Crystal  Case  Theory  Remark  Initial-state O 1s binding-energy shift (relative to its element's mean in the defect-free film) [eV]  Initial-state O 1s binding-energy shift (relative to the same atom without the defect) [eV]
amorphous InGaZnO4  O atom (bonded to 1 In, 1 Ga and 2 Zn; 3.11 Å from the defect) at interstitial H (charge +1; as a hydroxyl; nearest metals Ga at 2.4 Å, Zn at 2.5 Å, In at 2.7 Å, Ga at 2.8 Å and In at 3.1 Å)  DFT-r2SCAN  not checked against measurements; a learned potential made the glass; without the cell's charged background, about 0.2 eV higher per unit of positive charge; with the core hole its sign may differ  -0.09  0.09